Simulation summary

At the r2SCAN meta-GGA level, rhombohedral double perovskite Ba2BiTaO6 shows a median energy of optical transitions of 7.085 eV.
At the r2SCAN meta-GGA level, Ba2ZrPbO6 (C2/m) shows a median energy of optical transitions of 7.959 eV.
At the DFT (PBEsol) level, In2Ga2Al3As7 (R3m, #160) shows a median energy of optical transitions of 3.757 eV.
At the DFT (PBEsol) level, Y6WO12 (R-3, #148) (at p = 8 GPa) shows a median energy of optical transitions of 8.586 eV.
According to r2SCAN+D3(BJ), TiPt2Se6 (C2/m) has a median energy of optical transitions of 2.103 eV.
At the DFT (PBEsol) level, AgH2OCl (Pmma, #51) (biaxial ε∥ = +1%, (001) plane) shows a median energy of optical transitions of 8.148 eV, a ΔE vs. the undeformed cell of 0.168 meV/atom and an average in-plane stress (σxx + σyy)/2 (tensile > 0) of 0.317 GPa.
At the DD-PBE0 level, MgHg2S3 (Cm, #8) (ordered Cm structure) shows a median energy of optical transitions of 5.364 eV.
At the r2SCAN meta-GGA level, YLuCd2P2O2 (P2/m) (on the lattice of YLuZn2P2O2) shows a median energy of optical transitions of 5.152 eV.
According to rev-vdW-DF2, carbon disulfide (CS2) (Cmce, #64) (at p = 1 GPa) has a median energy of optical transitions of 3.852 eV.
According to rev-vdW-DF2, HfOI2 (R3m, #160) has a median energy of optical transitions of 4.553 eV.
According to r2SCAN meta-GGA, cadmium silicon phosphide (CdSiP2) (P-4m2, #115) has a median energy of optical transitions of 4.573 eV.
At the DFT-LDA level, Ra2SH2 (I4/mmm, #139) shows a median energy of optical transitions of 5.481 eV.
According to DFT (PBEsol), zincblende magnesium telluride (under uniaxial strain of -4.5% in the [111] direction) has a median energy of optical transitions of 4.872 eV, a ΔE vs. the undeformed cell of 8.983 meV/atom and a σ_uniaxial (tensile > 0) of -1.789 GPa.
According to rMS-RPBEl, SrPdH6 (R-3m, #166) has a median energy of optical transitions of 5.521 eV.
At the r2SCAN meta-GGA level, RbNiO6I (P312, #149) (at p = 1.5 GPa) shows a median energy of optical transitions of 4.289 eV.
At the TASK level, SrMgO4 (C2, #5) (biaxial ε∥ = +1%, (100) plane) shows a median energy of optical transitions of 11.76 eV.
At the v2-sregTM level, Sr2Y2O5 (P4/mmm, #123) shows a median energy of optical transitions of 7.629 eV.
At the r2SCAN+D3(BJ) level, C6H12N2O4 (P-1, #2) shows a median energy of optical transitions of 12.09 eV.
According to DFT (PBEsol), SrCuSeF (P4/nmm, #129) (biaxial ε∥ = +0.75%, (001) plane) has a median energy of optical transitions of 5.080 eV, a ΔE vs. the undeformed cell of 0.528 meV/atom and an average in-plane stress (σxx + σyy)/2 (tensile > 0) of 0.762 GPa.
At the r2SCAN meta-GGA level, BN (F-43m) (+2.4% shear strain between [110] and [001]) shows a median energy of optical transitions of 13.05 eV, a ΔE vs. the undeformed cell of 4.937 meV/atom and a shearing stress (τ) of 11.18 GPa.
According to DFT (PBEsol), antimony trioxide (Sb2O3) (R-3c, #167) has a median energy of optical transitions of 5.472 eV.
At the TPSS level, ordered In0.1Ga0.1Al0.8As0.4Sb0.6 (Pm, #6) shows a median energy of optical transitions of 3.807 eV.
According to rev-vdW-DF2, TiSeS4 (P2/m, #10) has a median energy of optical transitions of 1.924 eV.
At the r2SCAN meta-GGA level, orthorhombic perovskite bismuth indate (Pna21, #33) (biaxial ε∥ = +2.25%, (100) plane) shows a median energy of optical transitions of 6.404 eV, a ΔE vs. the undeformed cell of 4.815 meV/atom and an average in-plane stress (σxx + σyy)/2 (tensile > 0) of 2.598 GPa.
According to DFT (PBEsol), Cu2SiSe3 (Cc, #9) (+4.5% equibiaxial strain in (100), other strain components zero) has a median energy of optical transitions of 2.071 eV, a ΔE vs. the undeformed cell of 39.99 meV/atom and an average in-plane stress (σxx + σyy)/2 (tensile > 0) of 6.365 GPa.
At the r2SCAN meta-GGA level, Mg2Pb2S2TeSe (Pm) shows a median energy of optical transitions of 4.609 eV.
At the MS2 level, Rb3SF (Pm-3m, #221) shows a median energy of optical transitions of 6.316 eV.
According to DFT (PBEsol), SrPbHf2O6 (Imm2, #44) has a median energy of optical transitions of 6.768 eV.
At the r2SCAN meta-GGA level, zircon-type ScVO4 (I41/amd) (-2.4% uniaxial strain along [001]) shows a median energy of optical transitions of 6.915 eV, a ΔE vs. the undeformed cell of 5.975 meV/atom and a σ_uniaxial (tensile > 0) of -6.735 GPa.
According to r2SCAN meta-GGA, zinc tantalate (ZnTa2O6) (P42/mnm, #136) (biaxial ε∥ = +0.5%, (100) plane) has a median energy of optical transitions of 7.172 eV, a ΔE vs. the undeformed cell of 0.489 meV/atom and an average in-plane stress (σxx + σyy)/2 (tensile > 0) of 1.444 GPa.
At the mTASK level, 4H-tin disulfide (P63mc, #186) (under uniaxial strain of -1% in the [11-20] direction) shows a median energy of optical transitions of 7.324 eV.
At the DFT (PBEsol) level, Li2Ge2S3 (C2/m, #12) (keeping the Li2Ge2Se3 lattice) shows a median energy of optical transitions of 3.182 eV.